{"compound": "tetragonal FePt4", "space_group": "I4/m", "system": "(100) face, 6.1 Å thin film", "method": "DFT-HSE06", "remark": "doubtful: it includes the strain energy of another functional's geometry", "surface energy σ [J m-2]": 2.16}
{"compound": "Mg2GeO4", "space_group": "Pbam", "system": "(010) surface, 9.0 Å film", "method": "rigid-ion Morse (force field)", "surface energy σ [J m-2]": 1.58}
{"compound": "MnFeAs", "space_group": "P-62m", "system": "(10-10) surface, 16.1 Å film", "method": "DFT-HSE06", "remark": "doubtful: it includes the strain energy of another functional's geometry", "surface energy σ [J m-2]": 0.74}
{"compound": "hcp calcium", "system": "(0001) face, 9.6 Å thin film", "method": "DFT-r2SCAN", "surface energy σ [J m-2]": 0.50}
{"compound": "orthorhombic V3SiC", "space_group": "Cmcm", "system": "(110) face, 5.8 Å thin film", "method": "HISS", "remark": "doubtful: it includes the strain energy of another functional's geometry", "surface energy σ [J m-2]": 3.13}
{"compound": "orthorhombic Hf3SiN", "space_group": "Cmcm", "system": "(110) face, 12.9 Å thin film", "method": "DFT-PBEsol", "surface energy σ [J m-2]": 2.55}
{"compound": "hexagonal terbium sesquioxide", "system": "(0001) face, 5.8 Å thin film", "method": "SevenNet-0 (machine-learned potential)", "surface energy σ [J m-2]": 0.77}
{"compound": "monoclinic YAgS2", "space_group": "P2/m", "system": "(100) face, 13.0 Å thin film", "method": "DFT-HSE06", "surface energy σ [J m-2]": 0.32}
{"compound": "tetragonal VWSn", "space_group": "I4/mmm", "system": "(101) face, 6.2 Å thin film", "method": "r²SCAN+SOC", "remark": "doubtful: it includes the strain energy of another functional's geometry", "surface energy σ [J m-2]": 2.18}
{"compound": "monoclinic Nb10Mo", "space_group": "C2/m", "system": "(001) face, 18.5 Å thin film", "method": "DFT-r2SCAN", "surface energy σ [J m-2]": 2.53}
{"compound": "CaBe2Ge2-type TbIr2Si2", "system": "(100) face, 6.1 Å thin film", "method": "DFT-HSE06", "remark": "doubtful: it includes the strain energy of another functional's geometry", "surface energy σ [J m-2]": 1.90}
{"compound": "ScAlGe", "space_group": "P4/nmm", "system": "(100) surface, 3.9 Å film", "method": "DFT (LDA)", "remark": "doubtful: it includes the strain energy of another functional's geometry", "surface energy σ [J m-2]": 1.45}
{"compound": "orthorhombic Nb2WMo3", "space_group": "Cmmm", "system": "(010) face, 20.2 Å thin film", "method": "DFT-PBEsol", "surface energy σ [J m-2]": 3.07}
{"compound": "orthorhombic La2FeGe4", "space_group": "Amm2", "system": "(110) face, 7.6 Å thin film", "method": "DFT-r2SCAN", "remark": "doubtful", "surface energy σ [J m-2]": 1.04}
{"compound": "tetragonal NaBeP", "space_group": "P4/nmm", "system": "(100) face, 7.5 Å thin film", "method": "WC", "remark": "doubtful: it includes the strain energy of another functional's geometry", "surface energy σ [J m-2]": 0.63}
{"compound": "tetragonal Ti4Co5Cu", "space_group": "P4/mmm", "system": "(110) face, 8.4 Å thin film", "method": "r²SCAN+rVV10", "remark": "doubtful: it includes the strain energy of another functional's geometry", "surface energy σ [J m-2]": 2.30}
{"compound": "tetragonal CaZr4Zn5", "space_group": "P4/mmm", "system": "(101) face, 6.6 Å thin film", "method": "GAM", "remark": "doubtful: it includes the strain energy of another functional's geometry", "surface energy σ [J m-2]": 1.85}
{"compound": "monoclinic Rb2AgCl7", "space_group": "C2/m", "system": "(010) face, 10.3 Å thin film", "method": "DFT-HSE06", "surface energy σ [J m-2]": 0.10}
{"compound": "rhombohedral Pt2CuIn4", "space_group": "R-3m", "system": "(11-20) face, 6.4 Å thin film", "method": "r²SCAN+SOC", "remark": "doubtful: it includes the strain energy of another functional's geometry", "surface energy σ [J m-2]": 0.96}
{"compound": "SrMgPdAg", "space_group": "R3m", "system": "(11-20) surface, 11.5 Å film", "method": "DFT-r2SCAN", "surface energy σ [J m-2]": 0.83}
{"compound": "hexagonal Zr3NbC2N2", "space_group": "P-6m2", "system": "(11-20) face, 6.3 Å thin film", "method": "r²SCAN+D3(BJ)", "surface energy σ [J m-2]": 3.34}
{"compound": "orthorhombic Mg2Rh", "space_group": "Cmcm", "system": "(110) face, 12.4 Å thin film", "method": "HISS", "remark": "doubtful: it includes the strain energy of another functional's geometry", "surface energy σ [J m-2]": 1.41}
{"compound": "La2Pd6Al", "space_group": "R-3m", "system": "(10-11) surface, 9.6 Å film", "method": "MACE-MPA-0 (machine-learned potential)", "surface energy σ [J m-2]": 1.02}
{"compound": "PtPd", "space_group": "P-6m2", "system": "(11-20) surface, 6.8 Å film", "method": "DFT (LDA)", "remark": "doubtful: it includes the strain energy of another functional's geometry", "surface energy σ [J m-2]": 2.44}
{"compound": "rhombohedral HgIn4P4S", "space_group": "R3m", "system": "(11-20) face, 8.3 Å thin film", "method": "DFT (LDA)", "remark": "doubtful: it includes the strain energy of another functional's geometry", "surface energy σ [J m-2]": 0.67}
{"compound": "monoclinic CaGa4", "space_group": "C2/m", "system": "(010) face, 12.1 Å thin film", "method": "DFT-r2SCAN", "surface energy σ [J m-2]": 0.95}
{"compound": "cubic LaYCu2", "space_group": "Fm-3m", "system": "(110) face, 7.5 Å thin film", "method": "DFT-PBEsol", "surface energy σ [J m-2]": 1.04}
{"compound": "tetragonal RuNi4Ga5", "space_group": "P4/mmm", "system": "(110) face, 4.2 Å thin film", "method": "DFT-HSE06", "remark": "doubtful: it includes the strain energy of another functional's geometry", "surface energy σ [J m-2]": 1.47}
{"compound": "tetragonal Nb2MoZn", "space_group": "P4/mmm", "system": "(110) face, 6.9 Å thin film", "method": "rev-vdW-DF2", "remark": "doubtful: it includes the strain energy of another functional's geometry", "surface energy σ [J m-2]": 2.44}
{"compound": "SrPtSb", "space_group": "P-6m2", "system": "(11-20) surface, 11.3 Å film", "method": "DFT (LDA)", "remark": "doubtful: it includes the strain energy of another functional's geometry", "surface energy σ [J m-2]": 1.03}
{"compound": "orthorhombic BiSeI (bismuth selenoiodide)", "space_group": "Pnma", "system": "(010) face, 8.5 Å thin film", "method": "DFT-r2SCAN", "surface energy σ [J m-2]": 0.25}
{"compound": "trigonal FeCo3Ni8", "space_group": "P-31m", "system": "(10-10) face, 3.7 Å thin film", "method": "GAM", "remark": "doubtful: it includes the strain energy of another functional's geometry", "surface energy σ [J m-2]": 2.48}